Calculated properties

Task: estimate the r²SCAN+rVV10 result for monoclinic Au₃InBi (Cc).
Answer: total magnetic moment per atom 0.00 Bohr magnetons per atom

Task: estimate the r²SCAN result for GdCu (Pm-3m).
Answer: total magnetic moment per atom 0.00 Bohr magnetons per atom

Q: What does optB86b-vdW give for monoclinic TlPb₂O₂Cl₃ (C2/m)?
A: The total magnetic moment per atom is 0.00 Bohr magnetons per atom.

Task: estimate the HSE06+D3 result for cubic MoSCl (F4̄3m).
Answer: total magnetic moment per atom 0.00 Bohr magnetons per atom

Q: What does r²SCAN give for hexagonal ordered Na₀.₅Li₀.₅O (P6₃/mmc)?
A: The total magnetic moment per atom is 0.00 Bohr magnetons per atom.

Q: What does r²SCAN give for monoclinic Na₃PO₄ (P2₁)?
A: The total magnetic moment per atom is 0.00 Bohr magnetons per atom.

Task: estimate the r²SCAN result for cubic IrGaSn (F4̄3m).
Answer: total magnetic moment per atom 0.00 Bohr magnetons per atom

Q: What does r²SCAN give for Ba2Ca2Ti2O7(O2) (Pc)?
A: The total magnetic moment per atom is 0.00 Bohr magnetons per atom.

Task: estimate the r²SCAN+rVV10 result for tetragonal KIr₂P₂ (I4/mmm).
Answer: total magnetic moment per atom 0.00 Bohr magnetons per atom

Q: What does r²SCAN give for monoclinic Tl₂Tc₃Se₆ (C2/c)?
A: The total magnetic moment per atom is 0.00 Bohr magnetons per atom.

Q: What does r²SCAN give for orthorhombic Ti₄(CN₂)N₄ (Immm) (remark: the magnetic order is undecided)?
A: The total magnetic moment per atom is 0.05 Bohr magnetons per atom.

Q: What does r²SCAN+rVV10 give for monoclinic Tl₂C₂O₅ (C2/c)?
A: The total magnetic moment per atom is 0.00 Bohr magnetons per atom.

Q: What does r²SCAN give for hexagonal RbYO₂ (P6₃/mmc)?
A: The total magnetic moment per atom is 0.00 Bohr magnetons per atom.

Q: What does r²SCAN give for ZrFe2Si2 (I4/mmm)?
A: The total magnetic moment per atom is 0.00 Bohr magnetons per atom.

Q: What does PBEsol give for CaAl4O7 (C2/c)?
A: The total magnetic moment per atom is 0.00 Bohr magnetons per atom.

Q: What does LDA give for PaIr3B2 (P6/mmm)?
A: The total magnetic moment per atom is 0.00 Bohr magnetons per atom.

Q: What does r²SCAN+rVV10 give for K3Cd2F7 (Cmc21)?
A: The total magnetic moment per atom is 0.00 Bohr magnetons per atom.

Q: What does r²SCAN give for tetragonal Ba₂AgInTe₄ (I4̄2m)?
A: The total magnetic moment per atom is 0.00 Bohr magnetons per atom.

Task: estimate the r²SCAN result for rhombohedral CaAl₂ThO₆ (R32).
Answer: total magnetic moment per atom 0.00 Bohr magnetons per atom

Q: What does r²SCAN+rVV10 give for La2IrAu (Fm-3m)?
A: The total magnetic moment per atom is 0.00 Bohr magnetons per atom.

Q: What does PBE give for hexagonal BaAgAs (P6₃/mmc)?
A: The total magnetic moment per atom is 0.00 Bohr magnetons per atom.

Task: estimate the r²SCAN+rVV10 result for Ce3Ni2B2N3 (I4/mmm).
Answer: total magnetic moment per atom 0.19 Bohr magnetons per atom

Task: estimate the r²SCAN result for trigonal Ta₆N₂H (P3̄1m).
Answer: total magnetic moment per atom 0.00 Bohr magnetons per atom

Q: What does PBE give for rock salt YO?
A: The total magnetic moment per atom is 0.00 Bohr magnetons per atom.